Simulation summary

At the r2SCAN+rVV10 level, Sc3SbTe2 [R-3m] shows a ΔHf of -1.31 eV per atom. At the HSE06 level, RbSnIO6 [P6322] shows a ΔHf of -1.01 eV per atom. According to r2SCAN, the (110) surface of Li2O [Fm-3m] has a r2SCAN E_ads(CH4, molecular) of -0.12 eV. At the r2SCAN level, Lu2RhHg [P4/mmm] shows an incompressibility of 99 GPa. At the r2SCAN level, Sr3Ga4O9 [R32] shows a magnetic moment per atom of 0.00 μB per atom. According to r2SCAN, OsGe [P213] has a G-modulus of 73 GPa and an elastic modulus of 194 GPa. According to r2SCAN+U, Na32Mn7SnO32 [P1] has a G-modulus of 28 GPa and an elastic modulus of 72 GPa. According to r2SCAN+U, Ca6MoO8 [Fm-3m] has a G-modulus of 72 GPa and an elastic modulus of 178 GPa.